{"formula": "trigonal Se", "sg": "P3221", "case": "Br substituting for Se, 1 in 27", "xc": "DFT-PBEsol", "remark": "doubtful: it includes the strain energy of another functional's geometry", "substitutional energy [eV]": 0.18}
{"formula": "PbSiO3", "sg": "Pm-3m", "case": "F substituting for O, 1 in 24", "xc": "SevenNet-0 (machine-learned potential)", "substitutional energy [eV]": -0.54}
{"formula": "diamond cubic Sn", "case": "silicon substitutional (Si_Sn), 1-in-32 replacement", "xc": "DFT-r2SCAN", "substitutional energy [eV]": 0.47}
{"formula": "K2TaNbO6", "sg": "Pmm2", "case": "Zr substituting for Ta, 1 in 4", "xc": "SevenNet-0 (machine-learned potential)", "substitutional energy [eV]": 0.46}
{"formula": "SrTiO3", "sg": "No. 123", "case": "yttrium-for-strontium substitution (Y_Sr), doped at 1 in 6, biaxially strained by +1% in the (001) plane", "xc": "DFT-PBE", "substitutional energy [eV]": -0.27}
{"formula": "Ta3Nb2VC3", "sg": "No. 156", "case": "hafnium-for-niobium substitution (Hf_Nb) (site 1 of 2), 1-in-8 replacement", "xc": "MACE-MPA-0 (machine-learned potential)", "substitutional energy [eV]": -0.20}
{"formula": "BiSbSTe2", "case": "Pb substituting for Bi in a sheet, 1 in 4", "xc": "MACE-MPA-0 (machine-learned potential)", "substitutional energy [eV]": 0.03}
{"formula": "MgCdS2", "sg": "No. 160", "case": "arsenic-for-sulfur substitution (As_S) (next to 1 Cd and 3 Mg), 1-in-14 replacement", "xc": "PET-OMat-S (machine-learned potential)", "substitutional energy [eV]": 2.82}
{"formula": "Cd2SeTe", "sg": "No. 160", "case": "phosphorus-for-selenium substitution (P_Se), 1-in-7 replacement", "xc": "vdW-DF-cx", "substitutional energy [eV]": 1.59}
{"formula": "θ-Al2Cu", "case": "platinum-for-copper substitution (Pt_Cu), 1-in-8 replacement", "xc": "DFT-PBE", "remark": "doubtful: it includes the strain energy of another functional's geometry", "substitutional energy [eV]": -1.69}
{"formula": "MgZnSiO4", "sg": "No. 74", "case": "aluminum-for-silicon substitution (Al_Si), 1-in-8 replacement", "xc": "DFT-PBEsol", "substitutional energy [eV]": 0.63}
{"formula": "ZrNbC2", "sg": "No. 166", "case": "tungsten-for-niobium substitution (W_Nb), 1-in-7 replacement", "xc": "DFT-PBEsol", "substitutional energy [eV]": 1.27}
{"formula": "In2Ga3AlSbAs5", "sg": "Cm", "case": "Cd substituting for In (next to 2 As and 2 Sb), 1 in 6", "xc": "r2SCAN+D3(BJ)-ATM+SOC", "remark": "doubtful: it includes the strain energy of another functional's geometry", "substitutional energy [eV]": 0.28}
{"formula": "InGaAl2N4", "sg": "P-42m", "case": "Sn substituting for In, 1 in 4", "xc": "DFT-PBE", "substitutional energy [eV]": 1.20}
{"formula": "Zr2AlC MAX phase", "sg": "No. 194", "case": "nitrogen-for-carbon substitution (N_C), 1-in-8 replacement", "xc": "TPSS", "remark": "doubtful: it includes the strain energy of another functional's geometry", "substitutional energy [eV]": -1.86}
{"formula": "MoRe3S4Te4", "sg": "No. 160", "case": "phosphorus-for-sulfur substitution (P_S) (next to 3 Re), 1-in-8 replacement", "xc": "DFT-PBEsol", "substitutional energy [eV]": 0.81}
{"formula": "Cd4Hg2SSe5", "sg": "No. 156", "case": "tellurium-for-selenium substitution (Te_Se) (site 5 of 5), 1-in-15 replacement", "xc": "DFT-r2SCAN", "substitutional energy [eV]": 0.42}
{"formula": "CaCuO2", "sg": "P4/mmm", "case": "Bi substituting for Cu, 1 in 8", "xc": "r2SCAN+SOC", "remark": "doubtful: it includes the strain energy of another functional's geometry", "substitutional energy [eV]": 1.50}
{"formula": "Cr3Ge2", "sg": "No. 187", "case": "silicon-for-germanium substitution (Si_Ge) (3-fold site), 1-in-12 replacement", "xc": "rVV10", "remark": "doubtful: it includes the strain energy of another functional's geometry", "substitutional energy [eV]": -0.45}
{"formula": "In3GaN3As", "sg": "No. 8", "case": "carbon-for-nitrogen substitution (C_N) (site 2 of 3), at a (11-20) biaxial strain of +1% (ordered structure's axes), site fraction 1/12", "xc": "r2SCAN+rVV10", "remark": "doubtful", "substitutional energy [eV]": 1.76}
{"formula": "YSc3InN5", "sg": "No. 160", "case": "oxygen-for-nitrogen substitution (O_N) (site 4 of 5), 1-in-15 replacement", "xc": "vdW-DF", "remark": "doubtful: it includes the strain energy of another functional's geometry", "substitutional energy [eV]": -2.75}
{"formula": "MgS", "sg": "No. 186", "case": "indium-for-magnesium substitution (In_Mg) (site 1 of 2), 1-in-16 replacement", "xc": "MACE-MPA-0 (machine-learned potential)", "substitutional energy [eV]": 2.13}
{"formula": "GaAl3N4", "sg": "No. 6", "case": "carbon-for-nitrogen substitution (C_N) (site 1 of 4), 1-in-16 replacement", "xc": "DFT-PBE", "substitutional energy [eV]": 4.38}
{"formula": "rutile-type IrO2", "case": "fluorine-for-oxygen substitution (F_O), 1-in-16 replacement", "xc": "DFT-PBE", "substitutional energy [eV]": 0.32}
{"formula": "ZrSSe", "case": "phosphorus-for-sulfur substitution (P_S) in a sheet, 1-in-12 replacement", "xc": "DFT-r2SCAN", "remark": "doubtful", "substitutional energy [eV]": 2.66}
{"formula": "NbMoSe2Te2", "sg": "No. 187", "case": "tantalum-for-molybdenum substitution (Ta_Mo), 1-in-4 replacement", "xc": "MACE-MPA-0 (machine-learned potential)", "remark": "doubtful: it includes the strain energy of another functional's geometry", "substitutional energy [eV]": 0.31}
{"formula": "ZrV2", "sg": "I41/amd", "case": "Ti substituting for Zr, under -1.2% of biaxial strain in the (001) plane, 1 in 8", "xc": "PET-OMat-S (machine-learned potential)", "substitutional energy [eV]": 0.15}
{"formula": "rhombohedral MoB2", "case": "oxygen-for-boron substitution (O_B) (site 1 of 2), 1-in-16 replacement", "xc": "DFT-PBE", "remark": "doubtful: it includes the strain energy of another functional's geometry", "substitutional energy [eV]": 1.22}
{"formula": "PbSe", "sg": "No. 63", "case": "tellurium-for-selenium substitution (Te_Se), 1-in-12 replacement", "xc": "DFT-PBEsol", "remark": "doubtful: it includes the strain energy of another functional's geometry", "substitutional energy [eV]": 0.44}
{"formula": "TaC", "sg": "No. 186", "case": "phosphorus-for-tantalum substitution (P_Ta) (site 2 of 2), 1-in-16 replacement", "xc": "vdW-DF-cx", "remark": "doubtful: it includes the strain energy of another functional's geometry", "substitutional energy [eV]": 1.10}
{"formula": "HgTe", "sg": "No. 216", "case": "antimony-for-tellurium substitution (Sb_Te), 1-in-16 replacement", "xc": "DFT-r2SCAN", "remark": "doubtful: it includes the strain energy of another functional's geometry", "substitutional energy [eV]": 0.84}
{"formula": "MgCd2ZnSe4", "sg": "No. 82", "case": "aluminum-for-magnesium substitution (Al_Mg), 1-in-4 replacement", "xc": "DFT-PBE", "substitutional energy [eV]": 1.56}